Within PBE, ZrTi2N3 (P-3m1, trigonal) (uniaxial strain ∥ [0001]: +0.75%) is found to have a lattice constant a of 3.085 angstrom, a lattice parameter c of 7.623 angstrom, a volumetric mass density of 6.054 g/cm³, a mean NN distance of 2.169 angstrom, a minimum distance from N to its nearest neighbors of 2.150 angstrom and a maximum first-shell bond length around nitrogen of 2.263 angstrom.
Within SevenNet-0 (machine-learned potential), In2GaAlO6 (R3) (-3% biaxial strain in the (0001) plane) is found to have an atomic volume of 11 Å^3/atom.
ZnGa2 (I4/mcm, tetragonal) was studied in PBE, where its formation enthalpy equals 0.0 eV/atom.
Hf2MoN3 (P-3m1, trigonal) was studied in PBE, where its formation enthalpy equals -1.2 eV/atom.
HfSi2O6 (C222, orthorhombic) (pressurized to 2 GPa) was studied in PBEsol, where its lattice constant a equals 5.154 angstrom, its cell parameter along the b axis equals 9.749 angstrom, its lattice parameter c equals 5.955 angstrom, its volumetric mass density equals 3.670 g/cm³, its mean NN distance equals 1.649 angstrom and its mean distance between the hafnium site and the 4 closest atoms equals 1.925 angstrom.
Within PBE0@PBE, Ga3AlP4 (Amm2, orthorhombic) (biaxial ε∥ = +0.75%, (001) plane) is found to have a theoretical minimum direct energy gap of 2.815 eV.
Within LDA (VWN), Zr4HfC2N3 (I4/mmm, tetragonal) is found to have a DOS within ~0.2 eV of EF of 0.268 states/eV per atom.
willemite-II Si3N4 (I-43d) (-1% biaxial strain in the (111) plane) was studied in PBE, where its lowest zone-centre optic mode frequency (negative when imaginary) equals 275.0 cm^-1, its average ε∞ equals 4.665, its directionally averaged long-wavelength refractive index equals 2.160 and its Δn (ne − no) equals 0.014. Measurements on unstrained Si3N4 (amorphous) find an electronic permittivity of 4.2. Measurements on unstrained Si3N4 (phase not stated) find a refractive index of 2 (at 500 nm).
Within PBEsol, TiSi6C7 (R3m, rhombohedral) (uniaxial ε_[0001] = +1.5%, ε⊥ = 0) is found to have an orientationally averaged effective hole mass (harmonic average) of 0.798 m_0, a strain energy of 3.568 meV atom⁻¹ and a uniaxial stress (tension positive) of 7.143 GPa.
ZrTiO4 (P-4m2, tetragonal) (pressurized to 10 GPa) was studied in r2SCAN, where its atomic volume equals 10 Å^3/atom.
Within r2SCAN, Sr2HfTiO6 (Pmm2, orthorhombic) (biaxial ε∥ = +1.5%, (001) plane) is found to have a lattice constant a of 4.086 angstrom, a cell parameter along the b axis of 8.090 angstrom, a lattice parameter c of 4.020 angstrom, a volumetric mass density of 6.217 g/cm³, a mean NN distance of 2.116 angstrom and a minimum distance from Sr to its nearest neighbors of 2.727 angstrom.
Within PBE+U, Rb2Mn3PdO6 (R3m) is found to have a formation enthalpy of -1.5 eV/atom.
Within PBEsol, B4N3P (Cm, monoclinic) (biaxial ε∥ = -1.5%, (001) plane) is found to have a lowest zone-centre optic mode frequency (negative when imaginary) of 287.4 cm^-1, an average ε∞ of 6.906 and a directionally averaged long-wavelength refractive index of 2.628.
Within PBE+D3(BJ), MgSn5O6 (P4mm, tetragonal) (biaxial ε∥ = +1.5%, (001) plane) is found to have a conduction-band effective mass of 0.34 m_0.
Within SevenNet-l3i5+D3(BJ) (machine-learned potential), ilmenite-type ZnSnO3 (biaxial ε∥ = +0.5%, (10-10) plane) is found to have a strain energy of 0.391 meV atom⁻¹ and a mean biaxial stress (tension positive) of 1.059 GPa.
Within r²SCAN+rVV10, SnGe7Se8 (Cm, monoclinic) (biaxial ε∥ = +0.8%, (001) plane) is found to have a conduction-band effective mass of 0.25 m_0.